Calculated properties

1. a free-standing (101) film of 6 cation layers cut from rutile (P42/mnm) TiO2, 2×1 cell, with 1 × (3 O replaced by 2 N) on each face per 50 Å² cell: r²SCAN+rVV10 (remark: not checked against measurements) average N–cation bond length for N coordinated by 4 cations in the film interior 2.02 Å, mean q_Bader of N (4 cation neighbours, interior of the film) -1.49 e
2. Pca2_1 Hf0.5Zr0.5O2 (001) slab in vacuum (6 cation layers), polar axis c, Hf and Zr in alternate planes, with 1 × (3 O replaced by 2 N) on each face per 26 Å² cell, faces named by its polarization as cut: r²SCAN+rVV10 (remark: not checked against measurements; the film left that phase as it relaxed, and what it became depends on the search) average N–cation bond length for N coordinated by 4 cations in the film interior 2.08 Å, mean q_Bader of N (4 cation neighbours, interior of the film) -1.62 e